Calculated properties

harmonic transition-state theory on rev-vdW-DF2 gives the reaction Ir(cod)(Cp)* → Ir(Cp)* + cod* on Ir(211) precovered with 7.7 CO per nm² (1.82 nm² cell, cod: 1,5-cyclooctadiene) (remark: this method missed its lab check on clean surfaces' barriers; the barrier may be too high, as the path starts above the reactants' lowest state; no saddle was found on the path; may be too fast, as any rise to the separated fragments isn't counted) a log10 of the forward rate constant in s⁻¹ (200 °C) of -49.3, a log10 of the forward rate constant in s⁻¹ (300 °C) of -38.2, a log10 of the forward rate constant in s⁻¹ (400 °C) of -30.4 and a log10 of the reaction probability per collision from the gas (300 °C, if the layer doesn't block it) of -42.4.

harmonic transition-state theory on optB88-vdW//rev-vdW-DF2 gives the reaction Rh(EtCp)(cod)* → Rh(cyclo[CH2CH2CHCHCH2CHCHCH])(EtCp)* + H* on Rh(111) precovered with 7.6 O per nm² (1.57 nm² cell, cod: 1,5-cyclooctadiene) (remark: the same calculation in rev-vdW-DF2 missed its lab check on clean surfaces' barriers; includes a transfer of charge that depends on the cell, and is probably overstated; the layer has a lower arrangement that the search missed; the layer rearranges into a higher form than its reference, and a lower one may exist; the search may have missed a lower arrangement of the layer; may be too fast, as any rise to the separated fragments isn't counted) a log10 of the forward rate constant in s⁻¹ (200 °C) of 2.5, a log10 of the forward rate constant in s⁻¹ (300 °C) of 4.2 and a log10 of the forward rate constant in s⁻¹ (400 °C) of 5.4.

harmonic transition-state theory on rev-vdW-DF2 gives the reaction of adsorbed H2 with adsorbed F to give adsorbed HF and adsorbed H on Ru(0001) pre-covered with 11.8 F atoms per nm² (1.02 nm² cell) (remark: this method missed its lab check on clean surfaces' barriers) a log10 of the forward rate constant in s⁻¹ (200 °C, per site at unit coverages) of 3.2, a log10 of the forward rate constant in s⁻¹ (300 °C, per site at unit coverages) of 4.3 and a log10 of the forward rate constant in s⁻¹ (400 °C, per site at unit coverages) of 5.0.

harmonic transition-state theory on optB88-vdW//rev-vdW-DF2 predicts that MoOCl4* dissociation to MoCl4* + O* on CO/Mo(110) with 10.7 CO species/nm² (1.12 nm² cell) (remark: the same calculation in rev-vdW-DF2 missed its lab check on clean surfaces' barriers; a pose with a barely broken bond is lower; an adsorbed state may be short-lived; it may split as it lands; the layer rearranges into a higher form than its reference, and a lower one may exist; only an estimate, as no saddle converged) has a log10 of the forward rate constant in s⁻¹ (200 °C) of 7.6, a log10 of the forward rate constant in s⁻¹ (300 °C) of 8.1 and a log10 of the forward rate constant in s⁻¹ (400 °C) of 8.5.